Computed values

- Na4OBr2 (space group I4/mmm, No. 139), gap: G0W0: the Bethe-Salpeter equation (on r²SCAN's bands, from G0W0's gap) calculated photon energy of the first bright exciton (counted from G0W0's gap) 3.98 eV